Calculated properties

According to ωB97M-V/SMD//B3LYP-D4 with no outer waters, [Co(C7H6N2)(OH)(H2O)3]+ in aqueous media (trigonal bipyramidal, quartet, ligand bound by 1 ring N, protonated at ring N; ligand, in any protonation state: benzimidazole) has an IAO charge on Co of 1.38 e, an intrinsic atomic orbital charge on the benzimidazole ligand of 0.14 e, an average net charge per water ligand from IAO population analysis of 0.08 e, a q_IAO(OH ligand) of -0.76 e, an IAO partial charge of the most positively charged hydrogen atom of 0.439 e and an atomic spin population of cobalt of 2.75.